[DFT (r2SCAN)] FeZn (P4/mmm, No. 123): formation enthalpy = -0.01 eV atom⁻¹